First-principles data

We ran optB88-vdW//r2SCAN+rVV10 on the reaction O-H* + Ru(EtCp)2 → O-Ru(EtCp)* + EtCpH (Ru(EtCp)2 = bis(ethylcyclopentadienyl)ruthenium) at a full inhibitor layer of trimethoxy(phenyl)silane (bound by SiPh(OMe)3 + H* → SiC8H11O2* + CH4O; 2.1 per nm²), less one molecule per cell, on amorphous SiO2 with 4.1 OH per nm² (1.45 nm² cell) (remark: not checked against measurements; one patch of a glass that a learned potential made; the reference layer relaxed to a lower form; the slab has a lower form) and found that its ETS − E(separated reactants) is 0.49 eV, its activation barrier relative to the adsorbed state is 1.76 eV, its energy change of reaction from isolated reactants to adsorbed products is -0.10 eV and its ΔE, separated reactants → separated products is 1.79 eV.